Simulation summary

Calculations on CdMg₂Se₄Zn in No. 121 with r2SCAN yield a crystal density of 4.35 g/cm³, an energy relative to competing phases of 9 meV atom⁻¹ and a cohesive energy Ec of 3.14 eV per atom.

Calculations on S₈Ti₅ in No. 12 with r2SCAN (remark: the magnetic order is undecided) yield a total magnetic moment per atom of 0.00 μ_B/atom.